Simulation summary

## FeB₄N₄ (R3̄m)
r²SCAN results
formation energy from the elements: -1.02 eV atom⁻¹